Computed values

Formula & Functional & Energy difference ΔE with respect to the starting configuration [eV] \\
\hline
Si: the Si(001) surface with 2 F and 2 O added, structure 44c237 & DFT (r2SCAN) & -2.13 \\
SiC: 4H-SiC with 2 Al and 3 C added, and 2 Si removed, in charge state −1, structure bd415a & PBEsol & 0.66 \\